{"compound": "Ga9Cu2Ca3", "space_group": "Immm", "system": "substitutional Si on the Ga site (Si_Ga) (6-fold site), x_Si = 2.78%", "method": "r2SCAN+SOC", "density of states within about 0.4 eV of the Fermi level [states/eV per atom]": 0.264}
{"compound": "rubidium copper trifluoride", "space_group": "P4/mbm", "system": "neutral vacancy on the F sublattice (V_F) (6-fold site), vs. pure elements, 30 atoms/cell", "method": "HSE06", "remark": "doubtful: it includes the strain energy of another functional's geometry", "formation energy [eV]": 2.68}
{"compound": "RuBa2LiO6(110) surface", "space_group": "Fm-3m", "system": "slab thickness = 8.5 Å", "method": "HSE06", "magnetic moment [μB per atom]": 0.10}
{"compound": "RbPS3(110) surface", "space_group": "Immm", "system": "slab thickness = 10.7 Å", "method": "HSE06", "mean distance to the nearest neighbour [Å]": 2.304, "distance between the film's outermost nuclei [Å]": 8.098, "shortest distance between two atoms [Å]": 1.968}